Calculated properties

Q: What does optB88-vdW give for AlB3P3As (Pm)?
A: The formation energy from the elements is -0.20 eV atom⁻¹.

Task: estimate the r2SCAN-L result for SrLaPdIn (F-43m).
Answer: formation energy from the elements -0.50 eV atom⁻¹

Q: What does rVV10 give for TaWS2Se2 (P-6m2)?
A: The formation energy from the elements is -0.76 eV atom⁻¹.

Q: What does PET-OMat-S (machine-learned potential) give for Pb3As4 (P-43m)?
A: The formation energy from the elements is 0.21 eV atom⁻¹.

Q: What does r2SCAN+SOC give for ordered SrZn0.5Cd1.5GeSi (C2) (remark: doubtful: it includes the strain energy of another functional's geometry)?
A: The formation energy from the elements is -0.31 eV atom⁻¹.

Task: estimate the BLYP result for Ca2SrBa3F6 (C2/m).
Answer: formation energy from the elements -3.21 eV atom⁻¹

Q: What does DFT-HSE06 give for InHgI (F-43m)?
A: The formation energy from the elements is -0.33 eV atom⁻¹.

Q: What does DFT-HSE06 give for AlCuPt2 (I4/mmm)?
A: The formation energy from the elements is -0.86 eV atom⁻¹.